MS2 run on ZnTaNi2 (space group #123), fixed MgTaNi2 cell finished: electronic DOS in a window of about ±0.2 eV centered on the Fermi energy = 0.756 states/eV per atom, mean carrier speed at the Fermi energy = 3.316 10⁵ m/s